Calculated properties

Within r²SCAN, Ta migration by the vacancy mechanism in RuTi (Pm-3m) (starting from Ta on Ru's site and a vacancy of Ru, whose lowest pair has Ta moved to Ti's site) (remark: this method missed its lab check; an upper bound) is found to have an activation energy of diffusion at a fixed vacancy concentration of 4.16 eV.
Within optB88-vdW//rev-vdW-DF2, Al(CH$_{2}$CHCH$_{2}$)I$_{2}$_ads → Al(CH$_{2}$CHCH$_{2}$)I_ads + I_ads on aluminum-terminated Ni$_{2}$Al$_{3}$(10$\bar{1}$1) (remark: this method puts whole depositions too far uphill) is found to have a reaction energy relative to isolated adsorbed species, without coadsorbate interactions of -0.32 eV.
A C atom (bonded to H and 2 C, and to Ir of the surface; one of 3 alike) of intact adsorbed pyridine on Ir(111) (clean surface) (areal coverage of 0.98 per square nanometer) was studied in r²SCAN ΔSCF on r²SCAN+rVV10 geometries (remark: not checked against measurements), where its core-level C 1s binding-energy shift (relative to C bonded to H and 2 C in gaseous pyridine, a mean over 3 such atoms, after adding the adsorbate-free surface's work function) equals -1.02 eV, its initial-state part of the C 1s shift (relative to C bonded to H and 2 C in gaseous pyridine, a mean over 3 such atoms, after adding the adsorbate-free surface's work function) equals 1.94 eV and its final-state (screening) part of the C 1s shift (relative to C bonded to H and 2 C in gaseous pyridine, a mean over 3 such atoms, after adding the adsorbate-free surface's work function) equals -2.96 eV.
Within r²SCAN-D4/SMD//B3LYP-D4, the aqueous oxidation of the Si-Ge bond of SiH(GeH3)2-GeH3 (a cluster model of SiGe) by H2O2 with HF (3 further explicit waters, etchant at 1 mol/L, its parts already together, an alternative to the lowest path found, one-step oxidation) (remark: this method missed its lab check; ωB97M-V's barriers for Ge and SiGe are far above those from measured etch rates) is found to have a ΔG‡ at 25 °C (maximum rise in G from the reactants or any prior minimum) of 87.3 kJ mol⁻¹.
The etch step (*Si)(*SiH)2SiH + H2O(g) + H2O(g) → (*SiH)2SiH(OH) + *SiH + H2O(g) (H2O breaking the Si-Si back bond, with a second H2O as the proton's relay) on Si(110) with a monolayer of H (one on each outermost Si atom) (cell area 1.25 nm²) was studied in r²SCAN+rVV10 (remark: this method missed its lab check on barriers; a higher saddle may lie on the way; a lower path may exist; the saddle covers only a later part of the step), where its activation energy from the adsorbed state equals 1.75 eV and its barrier height relative to the separated reactants equals 1.21 eV.
An Au atom occupying a Zr lattice site in m-zirconium oxide (spin-polarized, total moment 1 μB at charge state -2 and 0 μB at charge state -3, not the lowest-energy structure but a metastable one at charge state -2) was studied in r²SCAN (remark: it has rearranged away from the named sites; one vibration describes it poorly; such values missed their lab check), where its S$_{HR}$ in charge state -2, from the geometry of charge state -3 equals 74, its 1D effective phonon energy ħΩ, charge -2, -2/-3 CCD equals 16 meV, its S$_{HR}$ in charge state -3, from the geometry of charge state -2 equals 75 and its 1D effective phonon energy ħΩ, charge -3, -2/-3 CCD equals 19 meV.
Within PBEsol, the band of the symmetric Ru-N stretch of NH2 bonded to two Ru (one mode per cell) at the reacting site before the step NH2* → NH* + H* (earlier: NH2 is adsorbed alone) on Ru(0001) (clean) (1.0 nm² surface cell) (remark: not checked against measurements) is found to have an infrared band strength per cell for out-of-plane polarisation of 0.2 km/mol.
TS1 of Si-N scission by HF(aq) (silicon nitride modeled as the cluster SiF$_{3}$-N(SiH$_{3}$)$_{2}$) (2 further explicit waters, etchant at 1 mol/L, associative path; at this point: Si-F forms and H transfer) was studied in ωB97M-V/SMD//B3LYP-D4, where its Si-N WBO (bond to leaving group) equals 0.81, its IAO charge on the central Si atom equals 2.03 e, its IAO charge on the leaving N equals -1.35 e and its Si-F Wiberg bond order (forming bond) equals 0.15.